DFT results

bare W(110) slab, reaction Si(nPr)(OMe)3 → Si(nPr)(OMe)2* + OMe* (Si(nPr)(OMe)3 = trimethoxy(propyl)silane), 1.13 nm² supercell / r²SCAN+rVV10 / Bader atomic charge of the W atom taking part in the reaction, at the transition state 0.21 e / Bader atomic charge of the Si atom taking part in the reaction, at the transition state 2.02 e / Bader atomic charge of the O atom taking part in the reaction, at the transition state -1.22 e